Simulation summary

Crystal  System  Method  Remark  Result
Cl-covered Si0.5Ge0.5(100)-(2×1) in which both atoms of every dimer carry one Cl each  reaction Cl* + Ge2H6 → H* + GeH2(GeH3)Cl, slab cell with a surface area of 1.22 nm²  r2SCAN+rVV10  one random arrangement of the alloy  Ge-Cl distance at the transition state (a bond that the reaction forms) 2.64 Å; H-Si distance at the transition state (a bond that the reaction forms) 1.58 Å; Cl-Si distance at the transition state (a bond that the reaction breaks) 2.36 Å; Ge-H distance at the transition state (a bond that the reaction breaks) 1.95 Å; lower bound on the transition state's imaginary frequency 190 cm-1; zero-point correction to the transition-state energy (relative to the separated reactants) 0.00 eV
Si(111) with a single hydrogen atom chemisorbed on each first-layer silicon atom  etch step (*Si)GeBr3 + HCl(g) → *SiH + GeBr3Cl(g) (HCl breaking the last Ge-Si back bond), 1.15 nm² slab model  r2SCAN+rVV10  -  Ge-Cl distance at the transition state (a bond that the reaction forms) 2.60 Å; Si-H distance at the transition state (a bond that the reaction forms) 1.81 Å; Cl-H distance at the transition state (a bond that the reaction breaks) 1.79 Å; Ge-Si distance at the transition state (a bond that the reaction breaks) 2.93 Å; lower bound on the transition state's imaginary frequency 929 cm-1